DFT results

Compound & System & Theory & Remark & Gibbs energy rise at 25 °C (between the two points that set ωB97M-V's barrier) [kJ/mol] \\
\hline
the aqueous cleavage of the Si-O bond of Si(OH)3-OSi(OH)F2 (a cluster model of SiO2) by OH⁻ & 3 further explicit waters, etchant at 1 mol/L, associative path & B3LYP-D4/C-PCM & this method missed its lab check & 78.5 \\
attack of two HF molecules in water that cleaves the Mo–O bond of MoO$_2$(OH)-OMoO$_2$OH (a molecular model of MoO$_3$) & with 3 extra waters treated explicitly, 1 mol L⁻¹ preassembled etchant, metal first coordinates the incoming group & B3LYP-D4/C-PCM & this method missed its lab check; the metal has fewer neighbors than in many solids, so may react far more easily than its film; the metal may hold too few waters; ωB97M-V's barriers on metals are below measured ones; forms with a further bridge, which can be much lower, were left out & 13.8 \\
Si-O cleavage by aqueous OH⁻ etchant in a SiF$_3$-OB(OH)$_2$ cluster model of BSG (borosilicate glass) & associative pathway, 3 additional explicit waters, etchant concentration 1 mol/L & B3LYP-D4/C-PCM & this method missed its lab check & 61.2 \\
the aqueous oxidation of the Ge-Ge bond of GeH2(GeH3)-GeH3 (a cluster model of germanium) by Cl2 & 3 further explicit waters, etchant at 1 mol/L, one-step oxidation & B3LYP-D4/C-PCM & this method missed its lab check; ωB97M-V's barriers for Ge and SiGe are far above those from measured etch rates & 74.1 \\
the aqueous cleavage of the Si-O bond of SiF3-OB(OH)2 (a cluster model of borosilicate glass) by HF with H3O⁺ & 3 further explicit waters, etchant at 1 mol/L, its parts already together, associative path & B3LYP-D4/C-PCM & this method missed its lab check & 38.6 \\
breaking of the Si-N bond by OH⁻(aq) in SiN_x modeled as the cluster Si(NH$_2$)$_2$F-NHSiH$_3$ & 1 further explicit water, etchant at 1 mol/L, associative path & B3LYP-D4/C-PCM & this method missed its lab check; with so few waters the separated reactants lie too high, so the etchant seems too reactive; ωB97M-V's Si-N barriers are far below those from measured etch rates & 40.7 \\
Ge(OH)$_3$-NHGe(OH)$_3$ + H$_3$O⁺ acid hydrolysis reaction (aq, Ge–N cleavage, cluster model of oxidized Ge nitride surface) & associative pathway, 3 additional explicit waters, etchant concentration 1 mol/L & B3LYP-D4/C-PCM & this method missed its lab check; a lower path may exist & 35.2 \\
aqueous oxidation of the Si-H bond of Si(SiH3)3-H (a cluster model of silicon) by H2O2 with H3O⁺ & 3 extra explicit H2O, preassociated etchant at 1 mol/L, concerted oxidation & B3LYP-D4/C-PCM & this method missed its lab check & 112.4 \\
the aqueous cleavage of the Si-N bond of Si(CH2SiH3)(OH)2-NHSiH3 (a cluster model of SiCN) by acid hydrolysis with H3O⁺ & 3 further explicit waters, etchant at 1 mol/L, associative path & B3LYP-D4/C-PCM & this method missed its lab check; ωB97M-V's Si-N barriers are far below those from measured etch rates & 55.7 \\
aqueous cleavage of the Si-N bond of Si(SiH3)(NH2)2-NHSiH3 (a cluster model of silicon-rich nitride) by acid hydrolysis with H3O⁺ & associative pathway, 3 additional explicit waters, etchant concentration 1 mol/L & B3LYP-D4/C-PCM & this method missed its lab check; probably overstates the barrier, as another protonated group would leave first; ωB97M-V's Si-N barriers are far below those from measured etch rates & 58.4 \\
Si-Si cleavage reaction between F⁻(aq) and the Si(SiH$_3$)$_2$(OH)-SiH$_3$ cluster model of silicon & associative pathway, 6 additional explicit waters, etchant concentration 1 mol/L & B3LYP-D4/C-PCM & this method missed its lab check; rough, as its top isn't a saddle & 80.0 \\
the aqueous cleavage of the Si-O bond of Si(OH)3-OB(OH)3⁻ (a cluster model of borosilicate glass) by OH⁻ & 3 further explicit waters, etchant at 1 mol/L, associative path & B3LYP-D4/C-PCM & this method missed its lab check; continuum solvation is poor at so high a charge & 80.2 \\
aqueous cleavage of the Si-N bond of Si(SiH3)(NH2)2-NHSiH3 (a cluster model of silicon-rich nitride) by HF & associative pathway, 3 additional explicit waters, etchant concentration 1 mol/L & B3LYP-D4/C-PCM & this method missed its lab check; probably overstates the barrier, as another protonated group would leave first; ωB97M-V's Si-N barriers are far below those from measured etch rates & 72.4 \\
Si–Cl bond-breaking reaction of SiCl$_2$(OH)-Cl with HF in water & associative pathway, 3 additional explicit waters, etchant concentration 1 mol/L & B3LYP-D4/C-PCM & this method missed its lab check & 51.6 \\
aqueous cleavage of the Si-H bond of Si(SiH3)3-H (a cluster model of silicon) by HF2⁻ with NH4⁺ & associative reaction path, 1 M etchant as a preformed complex, 3 added explicit waters & B3LYP-D4/C-PCM & this method missed its lab check & 103.1 \\
aqueous-phase hydrolysis of the Si-Ge linkage by water in the SiH(GeH$_3$)F-GeH$_3$ cluster representing SiGe & extra explicit H2O: 3, medium: pure water, mechanism: associative & B3LYP-D4/C-PCM & this method missed its lab check; ωB97M-V's barriers for Ge and SiGe are far above those from measured etch rates & 84.8 \\
H$_3$PO$_4$-aided aqueous reaction of water with the SiO$_2$ model cluster Si(OSiH$_3$)(OH)$_2$-OSiH$_3$ that breaks the Si–O bond & associative pathway, 3 additional explicit waters, etchant concentration 1 mol/L & B3LYP-D4/C-PCM & this method missed its lab check & 86.6 \\
Si-Si bond cleavage in Si(SiH$_3$)$_2$(OH)-SiH$_3$ (a cluster model of silicon) by HF$_2$⁻ in aqueous solution & no further explicit waters, etchant at 1 mol/L, associative path & B3LYP-D4/C-PCM & this method missed its lab check; with so few waters the separated reactants lie too high, so the etchant seems too reactive & 81.9 \\
aqueous cleavage of the Si-O bond of Si(CH3)3-OSiH3 (a cluster model of a low-k organosilicate) by water (helped by acetic acid) & direct reaction in 1 M etchant without forming an adduct, 3 extra explicit solvent waters & B3LYP-D4/C-PCM & this method missed its lab check & 110.0 \\
Ge(GeH$_3$)$_3$-H + H$_2$O$_2$ reaction (Ge–H oxidation, aqueous, Ge cluster model) & one-step oxidation, [etchant] = 1 M, 3 extra explicit H2O & B3LYP-D4/C-PCM & this method missed its lab check; B3LYP-D4 and ωB97M-V disagree, so the saddle may be misplaced; ωB97M-V's barriers for Ge and SiGe are far above those from measured etch rates & 108.8 \\
Sc-N bond breaking by OH⁻(aq) in ScN modeled as a Sc(OH)$_2$(H$_2$O)-NHSc(OH)$_2$(H$_2$O) cluster & 1 M etchant, +3 explicit H2O, hydrolytic cleavage & B3LYP-D4/C-PCM & this method missed its lab check; the metal has fewer neighbors than in many solids, so may react far more easily than its film; the metal may hold too few waters; ωB97M-V's barriers on metals are below measured ones; forms with a further bridge, which can be much lower, were left out & 38.7 \\
aqueous reaction in which H$_2$O$_2$ oxidizes the silicon–silicon bond of SiHF-Si on an edge of the hydrogen-capped ten-silicon cage representing the silicon (100) face & 3 extra explicit H2O, [etchant] = 1 M, multistep oxidation pathway & B3LYP-D4/C-PCM & this method missed its lab check & 82.6 \\
the aqueous cleavage of the Ge-O bond of Ge(OH)2F-OSiH3 (a cluster model of SiGe's oxide) by HCl & 3 further explicit waters, etchant at 1 mol/L, its parts already together, associative path & B3LYP-D4/C-PCM & this method missed its lab check & 23.2 \\
aqueous-phase B–F bond cleavage in [B(OH)$_2$F-F]⁻ by H2O with assistance from HF & microsolvated by 3 additional H2O, c(etchant) = 1 mol/L, dissociative path & B3LYP-D4/C-PCM & this method missed its lab check & 51.8 \\